Q: What does HSE06@PBE give for a 2D sheet of Ge5SiP6 (Cm) (thickness 1 layer)?
A: The E_vac − E_VBM is 6.00 eV.